PBEsol+D3(BJ) gives Se substituting for Cl in BaH2O7Cl2 in C2/c (1 in 4) a total spin magnetic moment of the cell of 1 μB and a highest spin moment of any atom of 0.145 μB.

HISS predicts that a neutral Nb interstitial in cubic SnNiNb in F4̄3m, no. 216 (periodic cell with 24 atoms) has an electronic density of states near the Fermi level (within about 0.4 eV) of 0.535 states/eV per atom.